ωB97X-D3(BJ) run on reactant complex of the gas-phase abstraction CuI + H → Cu + HI, spin doublet finished: distance between the Cu and I atoms whose bond is broken in the reaction = 2.39 Å, bond order (Mayer) of the Cu–I bond broken on going from reactants to products = 1.08, r_H–I (bond formed during the reaction) = 3.57 Å, Mayer bond index of the H-I bond that the reaction creates = 0.07
ωB97X-D3(BJ) run on CuI + N₂H₄ → Cu(NH₂NH) + HI (gas-phase protonolysis) finished: r(Cu–I) of the reacting bond in the first reactant = 2.37 Å, first-reactant Mayer bond order for the Cu–I bond that undergoes reaction = 1.04, Hirshfeld partial charge on the Cu atom of the first reactant = 0.36 e, d(H–N) of the reacting bond in the second reactant = 1.02 Å, Mayer bond index for the H-N bond that reacts in the second reactant = 0.99